Compound & System & Method & Remark & ω$_{harm}$ [cm^-1] & Harmonic frequency with H replaced by D [cm^-1] \\
\hline
OH-terminated α-cristobalite SiO$_{2}$(101) with 4.9 single Si-OH groups per nm² & band of the rock of CH3 bonded to C (mixed with the Hf-N stretch of N bonded to two C and Hf; symmetric N-C stretch of CH2 bonded to C and N; the 5th highest in wavenumber of 7 such; one mode per cell) at the reacting site after the step O-H* + Hf(NEt2)4 → O-Hf(NEt2)3* + HNEt2, 1.6 nm² supercell & r2SCAN+rVV10 & such values missed their lab check in r2SCAN+rVV10; the product may have lower forms & 598 & 510 \\